Computed values

According to DFT (r2SCAN), LiCaGe (Pnma, No. 62) has an EFG V_zz (Li) of 0.05 ×10²¹ V/m², a η_Q(Li) of 0.66, a magnitude of the Li quadrupole coupling constant of 0.049 MHz, a Li NQR frequency ν_NQR (highest line) of 0.026 MHz, an EFG V_zz (Ca) of 0.77 ×10²¹ V/m² and a η_Q(Ca) of 0.48.
According to r2SCAN+rVV10, (O2)SnF5 (C2) has an EFG V_zz (Sn) of 18.9 ×10²¹ V/m² and a η_Q(Sn) of 0.65.
At the r2SCAN+rVV10 level, CsNaMg2As2 (P4mm, No. 99) shows an EFG V_zz (Cs) of -4.83 ×10²¹ V/m², a η_Q(Cs) of 0.00, a magnitude of the Cs quadrupole coupling constant of 0.401 MHz, a Cs NQR frequency ν_NQR (highest line) of 0.086 MHz, an EFG V_zz (Na) of 1.32 ×10²¹ V/m² and a η_Q(Na) of 0.00.
At the r2SCAN+U level, K2UI2Cl4 (C2/m, No. 12) shows an EFG V_zz (K) of 0.54 ×10²¹ V/m², a η_Q(K) of 0.18, a magnitude of the K quadrupole coupling constant of 0.793 MHz, a K NQR frequency ν_NQR (highest line) of 0.399 MHz, an EFG V_zz (I) of 13.0 ×10²¹ V/m² and a η_Q(I) of 0.17.
At the r2SCAN+rVV10 level, Sr3CeTh2As6 (C2/m, No. 12) shows an EFG V_zz (Th) of 7.44 ×10²¹ V/m², a η_Q(Th) of 0.00, a magnitude of the Th quadrupole coupling constant of 559 MHz and a Th NQR frequency ν_NQR (highest line) of 168 MHz.
According to DFT (r2SCAN), HoNi4Cd (F-43m, No. 216) has an EFG V_zz (Ho) of 0.00 ×10²¹ V/m², an EFG V_zz (Ni) of -1.75 ×10²¹ V/m², a η_Q(Ni) of 0.00, a magnitude of the Ni quadrupole coupling constant of 6.84 MHz, a Ni NQR frequency ν_NQR (highest line) of 3.42 MHz and an EFG V_zz (Cd) of 0.00 ×10²¹ V/m².
At the DFT (r2SCAN) level, Ca3Au4Al2 (C2/m, No. 12) shows an EFG V_zz (Al) of 2.14 ×10²¹ V/m², a η_Q(Al) of 0.59, a magnitude of the Al quadrupole coupling constant of 7.58 MHz and an Al NQR frequency ν_NQR (highest line) of 2.15 MHz.
At the r2SCAN+U level, CaV3O7 (Pnma) shows an EFG V_zz (Ca) of -2.41 ×10²¹ V/m², a η_Q(Ca) of 0.95, a magnitude of the Ca quadrupole coupling constant of 2.38 MHz and a Ca NQR frequency ν_NQR (highest line) of 0.460 MHz.
According to r2SCAN+rVV10, SrAg2Sb2 (I4/mmm, No. 139) has an EFG V_zz (Sb) of 27.5 ×10²¹ V/m², a η_Q(Sb) of 0.00, a magnitude of the Sb quadrupole coupling constant of 361 MHz and a Sb NQR frequency ν_NQR (highest line) of 108 MHz.
According to DFT (r2SCAN), Zr2Mn3Ni4 (C2/m) has an EFG V_zz (Zr) of 4.66 ×10²¹ V/m², a η_Q(Zr) of 0.42, a magnitude of the Zr quadrupole coupling constant of 19.8 MHz, a Zr NQR frequency ν_NQR (highest line) of 5.76 MHz, an EFG V_zz (Ni) of -2.97 ×10²¹ V/m² and a η_Q(Ni) of 0.65.
According to DFT (r2SCAN), Cs3ScF6 (P4/mnc, No. 128) has an EFG V_zz (Sc) of 0.48 ×10²¹ V/m², a η_Q(Sc) of 0.00, a magnitude of the Sc quadrupole coupling constant of 2.57 MHz and a Sc NQR frequency ν_NQR (highest line) of 0.551 MHz.
At the DFT (r2SCAN) level, HfZrSi2 (Amm2, No. 38) shows an EFG V_zz (Hf) of -4.80 ×10²¹ V/m², a η_Q(Hf) of 0.16, a magnitude of the Hf quadrupole coupling constant of 391 MHz, a Hf NQR frequency ν_NQR (highest line) of 83.6 MHz, an EFG V_zz (Zr) of -1.71 ×10²¹ V/m² and a η_Q(Zr) of 0.11.